Calculated properties

## ZrTa2C3 (P-3m1)
DFT-PBE results
DOS within ~0.4 eV of E_F: 0.291 states/eV per atom